With ωB97M-V/SMD//B3LYP-D4, we obtain for aqueous-phase H<sub>2</sub>SO<sub>5</sub> oxidation of the Si-H bond in Si(OH)<sub>3</sub>-H (extra explicit H2O: 3, etchant: 1 M and preassociated, oxidation: multistep) (remark: this method missed its lab check) an electronic energy of the reactant complex relative to the separated reactants of -42.7 kJ/mol, an electronic energy of the first transition state relative to the separated reactants (Si-O forms and 2 H transfers) of 11.5 kJ/mol, an electronic energy of the intermediate relative to the separated reactants (adduct) of -4.8 kJ/mol, an electronic energy of the second transition state relative to the separated reactants (H-O forms, Si-H breaks, O-O breaks and 2 H transfers) of 51.7 kJ/mol and an electronic energy of the product complex relative to the separated reactants of -506.8 kJ/mol. Calculations on water attack on Si(OH)<sub>3</sub>-OH with Si–O bond rupture under aqueous conditions (in neat water with 6 additional explicit waters, associative route) with ωB97M-V/SMD//B3LYP-D4 (remark: this method missed its lab check) yield an electronic energy of the reactant complex relative to the separated reactants of -59.5 kJ/mol, an electronic energy of the first transition state relative to the separated reactants (Si-O forms and H transfer) of 6.4 kJ/mol, an electronic energy of the first intermediate relative to the separated reactants (adduct) of 6.0 kJ/mol, an electronic energy of the second transition state relative to the separated reactants (2 H transfers) of 17.5 kJ/mol, an electronic energy of the second intermediate relative to the separated reactants (adduct) of -15.8 kJ/mol and an electronic energy of the third transition state relative to the separated reactants (Si-O breaks) of -14.9 kJ/mol. Calculations on aqueous H<sub>2</sub>O<sub>2</sub>/F⁻ oxidation of the edge Si(OH)F-Si bond on an H-terminated Si10 cage representing Si(100) (extra explicit H2O: 3, etchant: 1 M and preassociated, oxidation: multistep) with ωB97M-V/SMD//B3LYP-D4 (remark: this method missed its lab check) yield an electronic energy of the reactant complex relative to the separated reactants of -46.6 kJ/mol, an electronic energy of the first transition state relative to the separated reactants (Si-O forms and 2 H transfers) of -26.2 kJ/mol, an electronic energy of the intermediate relative to the separated reactants (adduct) of -43.5 kJ/mol, an electronic energy of the second transition state relative to the separated reactants (Si-O forms, Si-Si breaks, O-O breaks and 3 H transfers) of -13.9 kJ/mol and an electronic energy of the product complex relative to the separated reactants of -569.8 kJ/mol. With ωB97M-V/SMD//B3LYP-D4, we obtain for the aqueous cleavage of the Si-N bond of Si(NH2)2(OH)-NHSiH3 (a cluster model of silicon nitride) by water (1 further explicit water, in pure water, associative path) (remark: this method missed its lab check) an electronic energy of the reactant complex relative to the separated reactants of -36.2 kJ/mol, an electronic energy of the first transition state relative to the separated reactants (Si-O forms and 2 H transfers) of 21.4 kJ/mol, an electronic energy of the first intermediate relative to the separated reactants (adduct) of -66.4 kJ/mol, an electronic energy of the second transition state relative to the separated reactants (H transfer) of -11.4 kJ/mol, an electronic energy of the second intermediate relative to the separated reactants (adduct) of -13.0 kJ/mol and an electronic energy of the third transition state relative to the separated reactants (H transfer) of -10.7 kJ/mol. Calculations on the attack of OH⁻, accompanied by N(CH<sub>3</sub>)<sub>4</sub>⁺, that cleaves the Ge–Si bond of GeH<sub>3</sub>-SiH<sub>3</sub> (a molecular model of SiGe) in water (1 M pre-complexed etchant, +3 explicit H2O, direct reaction, no adduct formed) with ωB97M-V/SMD//B3LYP-D4 (remark: this method missed its lab check) yield an electronic energy of the reactant complex relative to the separated reactants of -23.2 kJ/mol, an electronic energy of the first transition state relative to the separated reactants (Ge-O forms and Ge-Si breaks) of 50.7 kJ/mol, an electronic energy of the intermediate relative to the separated reactants (with the bond broken and a new group on the center) of 44.6 kJ/mol, an electronic energy of the second transition state relative to the separated reactants (H transfer) of 66.4 kJ/mol and an electronic energy of the product complex relative to the separated reactants of -25.6 kJ/mol. With ωB97M-V/SMD//B3LYP-D4, we obtain for aqueous Si-Si bond oxidation by H<sub>2</sub>O<sub>2</sub> with added HF in the Si(SiH<sub>3</sub>)<sub>3</sub>-SiH<sub>3</sub> cluster used to model silicon (extra explicit H2O: 3, etchant: 1 M and preassociated, oxidation: multistep) (remark: this method missed its lab check) an electronic energy of the reactant complex relative to the separated reactants of -18.3 kJ/mol, an electronic energy of the first transition state relative to the separated reactants (Si-F forms and 2 H transfers) of 27.6 kJ/mol, an electronic energy of the first intermediate relative to the separated reactants (with the bond whole) of 18.0 kJ/mol, an electronic energy of the second transition state relative to the separated reactants (Si-Si breaks) of 27.6 kJ/mol, an electronic energy of the second intermediate relative to the separated reactants (with the bond broken and nothing in its place) of 12.9 kJ/mol and an electronic energy of the third transition state relative to the separated reactants (Si-O forms, O-O breaks and H transfer) of 68.8 kJ/mol. Calculations on H<sub>3</sub>PO<sub>4</sub> attack on a SiF<sub>3</sub>-OSiF<sub>3</sub> cluster representing SiO<sub>2</sub> with Si–O bond rupture in aqueous medium (with 3 extra explicit water molecules and 1 M etchant, via an associative route) with ωB97M-V/SMD//B3LYP-D4 (remark: this method missed its lab check) yield an electronic energy of the reactant complex relative to the separated reactants of -49.8 kJ/mol, an electronic energy of the first transition state relative to the separated reactants (Si-O forms and H transfer) of -48.1 kJ/mol, an electronic energy of the first intermediate relative to the separated reactants (adduct) of -74.1 kJ/mol, an electronic energy of the second transition state relative to the separated reactants (Si-O forms) of -57.3 kJ/mol, an electronic energy of the second intermediate relative to the separated reactants (adduct) of -83.1 kJ/mol and an electronic energy of the third transition state relative to the separated reactants (Si-O breaks and 2 H transfers) of -37.7 kJ/mol. With ωB97M-V/SMD//B3LYP-D4, we obtain for the Ge-Ge bond-breaking attack of HF<sub>2</sub>⁻(aq) on the Ge(GeH<sub>3</sub>)(OH)<sub>2</sub>-GeH<sub>3</sub> cluster model of germanium (no added explicit waters, c(etchant) = 1 mol dm⁻³, via an associative pathway) (remark: this method missed its lab check; with so few waters the separated reactants lie too high, so the etchant seems too reactive) an electronic energy of the reactant complex relative to the separated reactants of -39.9 kJ/mol, an electronic energy of the first transition state relative to the separated reactants (Ge-F forms) of 7.7 kJ/mol, an electronic energy of the first intermediate relative to the separated reactants (adduct) of -16.6 kJ/mol, an electronic energy of the second intermediate relative to the separated reactants (with the bond broken and a new group on the center) of 55.2 kJ/mol, an electronic energy of the third transition state relative to the separated reactants (2 H transfers) of 78.4 kJ/mol and an electronic energy of the product complex relative to the separated reactants of -65.0 kJ/mol. Calculations on splitting of Si(CH<sub>3</sub>)<sub>2</sub>(OH)–OSiH<sub>3</sub> (a cluster mimicking low-k organosilica) at the Si–O bond by H<sub>2</sub>F<sub>3</sub>⁻ under aqueous conditions (with 3 extra explicit water molecules and 1 M etchant, via an associative route) with ωB97M-V/SMD//B3LYP-D4 (remark: this method missed its lab check) yield an electronic energy of the reactant complex relative to the separated reactants of -34.9 kJ/mol, an electronic energy of the first transition state relative to the separated reactants (Si-F forms) of 6.9 kJ/mol, an electronic energy of the intermediate relative to the separated reactants (adduct) of -5.3 kJ/mol, an electronic energy of the second transition state relative to the separated reactants (Si-O breaks and H transfer) of 18.8 kJ/mol and an electronic energy of the product complex relative to the separated reactants of -44.1 kJ/mol. Calculations on the aqueous cleavage of the Si-O bond of Si(OSiH3)(CH3)2-OSiH3 (a cluster model of a low-k organosilicate) by H2PO4⁻ (3 further explicit waters, etchant at 1 mol/L, associative path) with ωB97M-V/SMD//B3LYP-D4 (remark: this method missed its lab check) yield an electronic energy of the reactant complex relative to the separated reactants of -34.2 kJ/mol, an electronic energy of the intermediate relative to the separated reactants (adduct) of 8.2 kJ/mol, an electronic energy of the second transition state relative to the separated reactants (Si-O breaks and H transfer) of 26.0 kJ/mol and an electronic energy of the product complex relative to the separated reactants of -43.6 kJ/mol. With ωB97M-V/SMD//B3LYP-D4, we obtain for Si-N bond breaking by F⁻(aq) in SiBN modeled as a SiF<sub>3</sub>-NHBH<sub>2</sub> cluster (with 3 extra explicit water molecules and 1 M etchant, via an associative route) (remark: this method missed its lab check) an electronic energy of the reactant complex relative to the separated reactants of -35.0 kJ/mol, an electronic energy of the first intermediate relative to the separated reactants (adduct) of -103.6 kJ/mol, an electronic energy of the second transition state relative to the separated reactants (Si-O forms) of -80.9 kJ/mol, an electronic energy of the second intermediate relative to the separated reactants (adduct) of -99.5 kJ/mol, an electronic energy of the third transition state relative to the separated reactants (Si-N breaks and 3 H transfers) of -29.8 kJ/mol and an electronic energy of the product complex relative to the separated reactants of -145.8 kJ/mol. Calculations on Si–Ge oxidation by HO<sub>2</sub>⁻(aq) in SiGe modeled as the Si(GeH<sub>3</sub>)(OH)<sub>2</sub>-GeH<sub>3</sub> cluster (oxidation via a stepwise pathway, no additional explicit solvent water, etchant at 1 M) with ωB97M-V/SMD//B3LYP-D4 (remark: this method missed its lab check; with so few waters the separated reactants lie too high, so the etchant seems too reactive) yield an electronic energy of the reactant complex relative to the separated reactants of -74.5 kJ/mol, an electronic energy of the first transition state relative to the separated reactants (Si-O forms and H transfer) of -48.9 kJ/mol, an electronic energy of the intermediate relative to the separated reactants (adduct) of -90.2 kJ/mol, an electronic energy of the second transition state relative to the separated reactants (Ge-O forms, Si-Ge breaks, O-O breaks and H transfer) of -61.0 kJ/mol and an electronic energy of the product complex relative to the separated reactants of -545.0 kJ/mol.